Simulation summary

When MnTi₂ScO₆ (R3, rhombohedral) is calculated with SevenNet-l3i5 (machine-learned potential), the compression modulus is 169 GPa. We ran BLYP on Ta₃Zr₃Si₄ (Amm2, orthorhombic) and found that its density of states N(E) averaged over approximately EF ± 0.2 eV is 0.338 states/eV per atom. We ran r²SCAN on CuKRb₂Cs₂As₂ (R-3m, rhombohedral) and found that its CBM effective mass is 0.23 m₀. When Zr3TiC2Ga2 (P3m1) is calculated with PET-MAD-S 1.6 (machine-learned potential) (remark: without LO-TO splitting), the ω_max(Γ) is 583 cm-1. We ran GGA-PBEsol on GaHf₄GeC₂ (P-6m2, hexagonal) and found that its compression modulus is 158 GPa. When VNiCo₄S₈ (R3m, rhombohedral) (biaxially strained by +2% in the (0001) plane) is calculated with HSE (remark: doubtful), the magnetic moment is 0.21 Bohr magnetons per atom. We ran HSE on Ca2MgHgSb4 (I-4m2) (on the lattice of Ca2MgHgAs4) and found that its computed band-gap energy is 0.00 eV. When Al₆Au₅Ag₃ (Amm2, orthorhombic) (at 2.5 gigapascals) is calculated with r²SCAN, the d_max from Al to its first coordination shell is 3.421 Å and the ΔV/V is -2.049 %. When TiSr₃SiO₇ (I4mm, tetragonal) is calculated with GGA-PBEsol, the E_form is -3.06 eV per atom. We ran r²SCAN on ordered Sr₀.₂Ba₀.₈Se₀.₈S₀.₂ (Immm, orthorhombic) and found that its mh* (harmonic average over directions) is 0.541 m₀. We ran GGA-PBEsol on Fe₂As₂O₇ (P2₁/c, monoclinic) (in the unit cell of Fe₂P₂O₇) and found that its mean NN distance is 1.740 Å and its average distance from the As site to its 4 nearest neighbors is 1.704 Å. When MnLa₂CdO₆ (R-3, rhombohedral) is calculated with GGA-PBEsol, the compression modulus is 146 GPa.